Calculated properties

| compound | system | theory | remark | C 1s binding energy (referenced to the vacuum level of the adsorbate-free surface, calibrated to one measured line) [eV] |
|---|---|---|---|---|
| dehydrated amorphous SiO₂ with strained, exposed Si sites and 1.4 free OH/nm² | C atom (in C3H6O; bonded to 3 H and C; 0.2 Å above the adsorbate-free surface's top heavy atom) of reacted acetone (inserted into a surface Si-O bond), adsorption density 0.69 nm⁻² | HSE06 ΔSCF on r2SCAN+rVV10 geometries | its lab check passed, but had no case like this; one small patch, and a learned potential made the glass; the surface is metastable, as it has a lower form; other products may be lower | 290.57 |